{"compound": "Zn₂MgTe₃", "space_group": "No. 9", "system": "Br replacing Te (site 3 of 3), 1 in 18", "method": "PET-OMAD-S (machine-learned potential)", "substitution energy [eV]": -0.19}
{"compound": "Ga₂BaGe₂", "space_group": "No. 139", "system": "(100) slab, 17.8 Å film", "method": "WC", "work function Φ [eV]": 3.70}
{"compound": "MnWTa₂", "space_group": "No. 51", "method": "AM05", "electronic DOS in a window of about ±0.4 eV centered on the Fermi energy [states/eV per atom]": 0.557}
{"compound": "Sr₄PSe₂", "space_group": "No. 11", "system": "C replacing P, 1 in 4", "method": "BLYP", "remark": "doubtful: it includes the strain energy of another functional's geometry", "substitution energy [eV]": 3.65}
{"compound": "ordered Sr₀.₅Ca₀.₅Bi₃", "space_group": "No. 123", "system": "Y replacing Sr, 1 in 4", "method": "HSE06", "remark": "doubtful", "electronic DOS in a window of about ±0.4 eV centered on the Fermi energy [states/eV per atom]": 0.480}
{"compound": "Al₅GaInP₇", "space_group": "No. 160", "system": "neutral Al vacancy (site 4 of 5), 42-atom cell", "method": "LDA", "maximum site-projected spin moment [μ_B]": 0.445}
{"compound": "Cu3Au-type Ni₃Pt", "system": "Ga replacing Pt, 1 in 8", "method": "r²SCAN", "remark": "doubtful", "total spin magnetic moment of the cell [μ_B]": 20.71}
{"compound": "TiZr₂N₂", "space_group": "No. 12", "system": "neutral N vacancy (next to 2 Ti and 4 Zr), 30-atom cell", "method": "GGA-PBEsol", "electronic DOS in a window of about ±0.4 eV centered on the Fermi energy [states/eV per atom]": 0.509}
{"compound": "PtRh₂Ir", "space_group": "No. 123", "system": "(110) slab, 9.6 Å film", "method": "HSEsol+SOC", "computed electronic band gap [eV]": 0.00}
{"compound": "Pt₂RhMg₃", "space_group": "No. 164", "system": "(101̄0) slab, 7.6 Å film", "method": "optB88-vdW", "electronic DOS in a window of about ±0.2 eV centered on the Fermi energy [states/eV per atom]": 0.462}
{"compound": "Pd₄SrSi₄", "system": "(100)-oriented slab, about 8 Å thick (on the ordered crystal's own axes)", "method": "optB86b-vdW", "work function Φ [eV]": 4.33}
{"compound": "Al₂Ga₂Eu", "space_group": "No. 139", "system": "neutral Al vacancy, 25-atom cell, from the pure elements", "method": "GGA-PBEsol", "formation energy [eV]": 0.79}